Simulation summary

BeAg₂SnSe₄ in I4̄
functional: PET-OMat-S (machine-learned potential)
cell volume per atom: 25 Å³ per atom